Calculated properties

monoclinic HfO2 (space group No. 14), Ti-on-Hf substitution, charge -1, spin 1/2, about C1 symmetry, nucleus: O with 1 Ti at 2.03 Å and 2 Hf at 2.03 to 2.09 Å, 2.03 Å from the atom with the most spin
functional: HSE06
smallest-magnitude principal value of the ¹⁷O hyperfine tensor: 0.67 MHz
¹⁷O A-tensor eigenvalue of intermediate magnitude: 5.59 MHz
largest-magnitude principal value of the ¹⁷O hyperfine tensor: 7.25 MHz
core-polarization contribution to the ¹⁷O isotropic hyperfine coupling constant: -0.06 MHz

alpha-quartz SiO2 (space group No. 154), N-on-O substitution next to a B-on-Si substitution, charge 0, spin 1, about C1 symmetry, nucleus: O with 2 Si at 1.59 to 1.62 Å, 2.73 Å from the atom with the most spin
functional: HSE06
remark: the ground state is unsure; HSE06, which gave the structure, may spread the hole too far
smallest-magnitude principal value of the ¹⁷O hyperfine tensor: 1.08 MHz
¹⁷O A-tensor eigenvalue of intermediate magnitude: 2.06 MHz
largest-magnitude principal value of the ¹⁷O hyperfine tensor: -5.70 MHz
core-polarization contribution to the ¹⁷O isotropic hyperfine coupling constant: 2.14 MHz